Crystal  System  Functional  Remark  Transition level above valence band of bixbyite In2O3 (+2/0) [eV]  Transition level above valence band of bixbyite In2O3 (0/-1) [eV]
one N atom replacing O in the vicinity of the bixbyite-type In2O3(001)/amorphous Al2O3 interface  located in bixbyite-type In2O3 at a distance of 7.2 Å from interface 1  r2SCAN  one site in one model; the same calculation in HSE06 missed its lab check  0.73  1.29